Carbon on a lattice site complexed with a single vacancy (CSi–VSi) in silicon (charge -1, spin 1/2, about Cs symmetry, nucleus: Si with 4 Si at 2.35 to 2.36 Å, 3.81 Å from the atom with the most spin, mean of 2 alike) was studied in HSE06 hybrid DFT (remark: the isotropic part lacks core polarization), where its ²⁹Si A-tensor principal component of least magnitude equals -26.7 MHz, its ²⁹Si principal hyperfine coupling constant (intermediate in magnitude) equals -27.7 MHz and its largest-magnitude principal component of A(²⁹Si) equals -41.3 MHz.